When atomic site-swapping disorder in titanium trialuminide (Al3Ti) (space group I4/mmm) (D022 ordering, S = 0.75 on a scale where 1 is full order and 0 complete disorder, spin-polarized from parallel moments, frozen ions, averaged over all directions) is calculated with PBEsol + Kubo-Greenwood (remark: not checked against measurements; relaxed without spin), the spin-up residual resistivity (spin parallel to the initial moments) is 320 μΩ cm and the ρ0↓ (↓ = spin antiparallel to the starting moments) is 320 μΩ cm.
We ran r2SCAN + Kubo-Greenwood on PBEsol geometries on randomly placed Si atoms on Co sites in Co2Si (space group Pnma) (3.1 per 100 lattice sites, or 5% of the Co sites, begun with parallel moments, atoms at rest, averaged over directions) (remark: the extrapolation to zero broadening is over 20% unsure; may be somewhat high, as the method gives the perfect crystal a resistivity too; unreliable and perhaps mostly an artifact, as the method gives even the perfect crystal a sizable resistivity; the host has few or slow carriers, so it may be off severalfold; any ferromagnetism of this host is weak, and may not be real; this functional tends to overestimate metals' moments) and found that its spin-up residual resistivity (spin parallel to the initial moments) is 150 μΩ cm and its ρ0↓ (↓ = spin antiparallel to the starting moments) is 440 μΩ cm.
We ran LDA + Kubo-Greenwood on PBEsol geometries on randomly placed Co atoms on Si sites in CoSi2 (space group Fm-3m) (2.9 per 100 lattice sites, or 4% of the Si sites, begun with parallel moments, atoms at rest, averaged over directions) and found that its spin-up residual resistivity (spin parallel to the initial moments) is 140 μΩ cm and its ρ0↓ (↓ = spin antiparallel to the starting moments) is 170 μΩ cm.
When the amorphous phase of Al3V (liquid-quenched, ferromagnetic initialisation, clamped nuclei) is calculated with PBEsol + Kubo-Greenwood (remark: this method missed its lab check on glasses; a learned potential made the glass), the residual resistivity of the spin channel parallel to the starting moments is 330 μΩ cm and the channel-resolved ρ0, spin antiparallel to the initial moments is 330 μΩ cm.
When vacancies created by randomly removing Al atoms in Al3Ni5 (space group Cmmm) (orientational average without atomic motion, starting from ferromagnetic order, defects on 17% of aluminum positions or 6.2 out of 100 sites in the crystal) is calculated with r2SCAN + Kubo-Greenwood on PBEsol geometries (remark: this functional tends to overestimate metals' moments), the spin-up residual resistivity (spin parallel to the initial moments) is 140 μΩ cm and the ρ0↓ (↓ = spin antiparallel to the starting moments) is 180 μΩ cm.
When antisite disorder in Cr3Si (space group Pm-3n) (long-range order parameter 0.75, where 1 is ordered and 0 random, begun with parallel moments, atoms at rest, averaged over directions) is calculated with LDA + Kubo-Greenwood on PBEsol geometries (remark: not checked against measurements), the spin-up residual resistivity (spin parallel to the initial moments) is 200 μΩ cm and the ρ0↓ (↓ = spin antiparallel to the starting moments) is 200 μΩ cm.
When antisite disorder in Ni3Al (space group Pm-3m) (long-range order parameter 0.49, where 1 is ordered and 0 random, begun with parallel moments, atoms at rest, averaged over directions) is calculated with LDA + Kubo-Greenwood on PBEsol geometries (remark: not checked against measurements; spin-orbit coupling, which is left out, would probably raise it; any ferromagnetism of this host is weak, and may not be real), the spin-up residual resistivity (spin parallel to the initial moments) is 130 μΩ cm and the ρ0↓ (↓ = spin antiparallel to the starting moments) is 130 μΩ cm.
When antisite disorder in OsSi (space group Pm-3m) (long-range order parameter 0.75, where 1 is ordered and 0 random, begun with parallel moments, atoms at rest, averaged over directions) is calculated with PBEsol + Kubo-Greenwood (remark: not checked against measurements; the true value may be far higher, owing to localization; run without spin, though such a defect may be magnetic; spin-orbit coupling, which is left out, would probably raise it; the lattice partly rebuilt itself on relaxing; relaxed without spin), the spin-up residual resistivity (spin parallel to the initial moments) is 600 μΩ cm and the ρ0↓ (↓ = spin antiparallel to the starting moments) is 600 μΩ cm.